Calculated properties

## amorphous HfO₂ slab terminated by 6.7 F per nm², reaction [C2H6N]* + MoCl5 → Cl* + [C2H6N]MoCl4 at a full inhibitor layer of (dimethylamino)trimethylsilane (bound by SiMe3(NMe2) + F* → C2H6N* + SiC3H9F; 2.5 per nm²), slab cell with a surface area of 1.19 nm²
optB88-vdW//r²SCAN+rVV10 results
remark: not checked against measurements; one patch of a glass that a learned potential made; other bonds change too; the slab has a lower form
reaction energy (from the separated reactants to the separated products): -0.89 eV